First-principles data

When an O atom (neighbours Zn at 1.96 Å (which has 4 O), Zn at 1.98 Å (5 O), In at 2.08 Å (4 O), Zn at 2.13 Å (4 O); 3.28 Å from the defect) at an O vacancy (charge +1; the missing O was bonded to 2 In and 1 Ga; nearest metals In at 1.1 Å, In at 2.4 Å, Ga at 2.9 Å, Ga at 3.3 Å and Zn at 3.7 Å) in amorphous InGaZnO4 quenched at 270 K/ps is calculated with HSE06 on r2SCAN geometries (remark: not checked against measurements; a learned potential made the glass; the structure isn't a minimum in HSE06; this form is never the stable one in HSE06), the isotropic ¹⁷O hyperfine coupling is -51.8 MHz, the principal ¹⁷O hyperfine value (smallest in size) is -38.5 MHz, the principal ¹⁷O hyperfine value (middle in size) is -38.8 MHz and the principal ¹⁷O hyperfine value (largest in size) is -78.1 MHz.